Calculations on the Au (110) (Fm-3m)/KNdS2 (10-14) (R-3m) interface with r²SCAN+rVV10 with HSE06 band edges (remark: this method failed a lab check: a barrier's change between two metals on one substrate; 4f levels left out) yield an electron injection barrier of 1.01 eV and a hole injection barrier of 2.06 eV. With r²SCAN+rVV10 with HSE06 band edges, we obtain for Sb (0001)/NaF (001) (rock salt structure) an electron injection barrier of 4.59 eV. Calculations on the NiAl (110) (Pm-3m)/Sr4As2O (001) (I4/mmm) interface with r²SCAN+rVV10 with HSE06 band edges (remark: this method failed a lab check: a barrier's change between two metals on one substrate) yield an electron injection barrier of 0.549 eV and a hole injection barrier of 1.20 eV. Calculations on Fm-3m Al(110) on Pnma BaCu2S2(101) with r²SCAN+rVV10 with HSE06 band edges (remark: this method failed a lab check: a barrier's change between two metals on one substrate) yield an electron injection barrier of 0.912 eV and a hole injection barrier of 1.12 eV. Calculations on the Sm (0001) (P63/mmc)/TiS2 (0001) (P-3m1) interface with r²SCAN+rVV10 with HSE06 band edges (remark: this method failed a lab check: a barrier's change between two metals on one substrate; 4f levels left out) yield an electron injection barrier of 0.238 eV and a hole injection barrier of 0.377 eV. Calculations on the ML WSSe (Se side down)/TiN (100) interface with r²SCAN+rVV10 with HSE06 band edges (remark: this method failed a lab check: a barrier's change between two contacts, against spectra) yield an electron injection barrier of 0.278 eV and a hole injection barrier of 1.65 eV. Calculations on P63/mmc AuSn(0001) on Pmn21 Ag3PS4(010) with r²SCAN+rVV10 with HSE06 band edges (remark: this method failed a lab check: a barrier's change between two metals on one substrate) yield an electron injection barrier of 1.29 eV and a hole injection barrier of 1.00 eV. With r²SCAN+rVV10 with HSE06 band edges, we obtain for the FeNi (001) (P4/mmm)/Ba2HfS4 (001) (I4/mmm) interface (remark: this method failed a lab check: a barrier's change between two metals on one substrate) an electron injection barrier of -0.854 eV and a hole injection barrier of 2.48 eV.